Calculated properties

Crystal & Symmetry & System & Theory & Remark & Result \\
\hline
amorphous form of InGaZnO₄ & - & O atom (neighbours Ga at 2.01 Å (which has 5 O), Ga at 2.02 Å (6 O), In at 2.15 Å (6 O), Zn at 2.18 Å (4 O); 2.83 Å from the defect) at an O vacancy holding one H (charge 0; as H on metal; the missing O was bonded to 1 In, 1 Ga and 1 Zn; nearest metals Ga at 1.9 Å, Zn at 1.9 Å, In at 2.5 Å, Ga at 2.6 Å and In at 2.9 Å) & HSE06 on r²SCAN geometries & not checked against measurements; a learned potential made the glass; it may ionize in a larger cell; this form is never the stable one in HSE06 & ¹⁷O a_iso -61.2 MHz; ¹⁷O hyperfine principal value (smallest in magnitude) -51.1 MHz; principal value of A(¹⁷O) with the second-largest magnitude -51.3 MHz; largest-magnitude ¹⁷O A-tensor principal component -81.3 MHz \\
SiH₃SiH₂* on PF₃-precovered Ni-terminated δ-Ni₂Si(100) (cell axes ordered b < a < c, 2.9 PF₃ per nm²) & - & surface cell area 1.05 nm² & RPBE//rev-vdW-DF2 & the same calculation in rev-vdW-DF2 missed its lab check on clean surfaces; the layer rearranges into a higher form than its reference, and a lower one may exist & formation energy relative to SiH₄(g) and H₂(g) -1.28 eV \\
amorphous HfO₂ with 6.7 F atoms/nm² & - & O atom (bonded to O and 2 Hf of the surface) of adsorbed atomic O, coverage 0.84 × 10¹⁴ cm⁻² & PBEsol ΔSCF on r²SCAN+rVV10 geometries & not checked against measurements; one small patch, and a learned potential made the glass; the surface is metastable, as it has a lower form; a bond of the surface opens; less sure, as electrons probably drifted into a level that the hole pulls down & O 1s binding energy shift relative to O bonded to 2 H in gas-phase H₂O -2.05 eV \\
wurtzite GaN & P63mc & Mg on Ga's site next to interstitial F, charge -1, spin 1/2, about Cs symmetry, nucleus: F with 1 Mg at 1.85 Å, part of the defect, 2.18 Å from the atom with the most spin & PBEsol on HSE06 geometries & - & spin density integrated over the atom's Voronoi cell 0.093 electrons \\
diamond cubic Si & Fd-3m & interstitial Pd, neutral & PBEsol & - & Pd–Si distance to the 4 nearest Si neighbors 2.46 angstrom; Pd–Si distance (5th to 10th nearest Si atoms) 2.73 angstrom \\
O vacancy with 2 N in place of 2 O beside it near the interface of amorphous Al2O3 on β-Ga2O3(-201) & - & a-Al₂O₃ side of interface 1, d = 1.1 Å & TASK & one site in one model; involves a charge at which two N have bonded as N2 or its anion; the defect moves or rebonds away from this site; includes a wider rearrangement of the stack; the same calculation in HSE06 missed its lab check & ε(+2/0) − E_VBM(β-Ga₂O₃) 2.35 eV \\
Ag & Fm-3m & fully relaxed (111)[1-10] shear deformation & r²SCAN & - & lowest phonon frequency at 10.5% shear strain (small-supercell wavevectors, translational modes excluded, negative if imaginary) 1.25 THz \\
amorphous In-Ga-Zn oxide (In:Ga:Zn = 1:4:1) & - & In atom (with a share of the trapped electrons; neighbours O at 2.07, 2.19, 2.24 and 2.32 Å; nearest metal Ga at 2.61 Å; 3.93 Å from the defect) at interstitial H (charge -1; as a hydroxyl; nearest metals Ga at 2.3 Å, Ga at 2.4 Å, Ga at 2.6 Å, Ga at 2.7 Å and Ga at 2.8 Å) & r²SCAN & such values missed their lab check, which had only other elements; a learned potential made the glass; metals trap two of the electrons, and in HSE06 such forms are almost never as stable as charge +1; includes a lasting rearrangement of the glass & ¹¹⁵In NMR quadrupolar coupling parameter C_Q 219 MHz; quadrupolar asymmetry 0.81 \\
thermal ALD of iridium films on Ir(211) from Ir(CH₂CHCH₂)(CO)₃, with H₂ as the second reactant & - & doses: 10 Pa for 2 s then 100 Pa for 10 s, with 5 s purges & a mean-field microkinetic model on RPBE//rev-vdW-DF2 (worse than guessing on published processes) & this model missed its lab check; every site acts as a step edge in the model; the precursor already loosens a ligand as it lands; the model has no sink for the precursor's carbon, so any that stays limits growth; self-limited growth; growth that counts as self-limited may still rise with the dose & net per-cycle Ir growth at 100 °C 3.4 atoms/nm² \\
bilayer of GaSe-type GaInSe2 (Se-In-Ga-Se from the bottom) on SnSe2 in AbC AccA stacking & - & sites labeled bottom to top, uppercase for anions and lowercase for cations, strained to the same lattice parameter & HSE06-D3(BJ) on r²SCAN+rVV10 geometries & not checked against measurements & electrostatic potential offset between vacuum plateaus (top minus bottom) 324.3 mV \\
TiC & Fm-3m & I trapped at a vacancy of Ti, I adjacent to 6 C & PBEsol on rescaled r²SCAN geometries & not checked against measurements; the small cell strains the interstitial, raising its energy; the lone vacancy reconstructs, with host C displaced off the lattice sites & binding energy of interstitial iodine to the vacancy excluding ZPE (positive for attraction) 5.39 eV; trapping energy of interstitial iodine at the vacancy (positive if trapping is favourable, including r2SCAN zero-point energy) 5.40 eV \\
gas-phase dissociative ionization e⁻ + Al(CH2Ph)Cl2 → AlCl2 + CH2Ph⁺ + 2 e⁻ & - & - & CCSD(T)//ωB97X-D3(BJ) & not checked against measurements & thermochemical reaction threshold ΔE(0 K) 10.27 eV \\
clean Co(0001) & - & surface Co atom (bonded to 9 Co, and to O of the adsorbate; 0.1 Å above the adsorbate-free surface's top heavy atom; one of 3 alike) beside intact adsorbed CF3COOH, coverage 1.19 × 10¹⁴ cm⁻² & r²SCAN ΔSCF on r²SCAN+rVV10 geometries & its lab check passed, but had no case like this; its calibration, in a metal, may not carry over; about the mean of a spin-split line & Co 2p3/2 core-level binding energy (CLBE, Fermi-level reference, aligned to one measured peak) 778.27 eV \\
non-crystalline Ga-Zn oxide of metal composition Ga:Zn = 5:1 & - & O atom (neighbours Ga at 1.85 Å (which has 5 O), Ga at 1.87 Å (4 O), Ga at 2.06 Å (5 O)), quenched structure 4, no defects, broadening of 1 eV, energy axis shifted so the ZnO peak matches experiment & r²SCAN with a full core hole & such values missed their lab check; a learned potential made the glass & leading-edge position of the O K-edge XAS at σ_abs = 0.25 Mb 532.50 eV; E_centroid (O K-edge XAS, 528–548 eV) 538.91 eV; energy of the 1st of 3 peaks in the oxygen K-edge X-ray absorption spectrum 534.2 eV; energy of the 2nd of 3 peaks in the O K-edge XANES 537.6 eV; energy position of peak 3 of 3 in the O K-edge absorption spectrum 543.9 eV \\
Al & Fm-3m & Ag on Al's site & r²SCAN & - & Ag site moment, m(Ag) 0 μ_B; V_rel 1.5 Å^3; closest Ag-Al contact 2.84 angstrom \\
borosilicate glass with an atomic ratio B:Si = 4:15 (modeled as Si₃₀B₈O₇₂) & - & reaction B-O + HCl → B-Cl + H-O of one molecule with one B-O bond, post-reaction structure for one representative 1.36 Å bond, target B linked to 3 O, leaving-group O linked to 1 B and 1 Si at 149° to that bond & r²SCAN+rVV10 & the glass is a bond-switching model; the attacked bond doesn't fully break & QTAIM charge of the attacked B center 2.35 e; Bader charge of the leaving oxygen -1.47 e; Bader effective charge of the Cl atom originating from the molecule -0.73 e; net Bader charge on the transferring H 0.68 e \\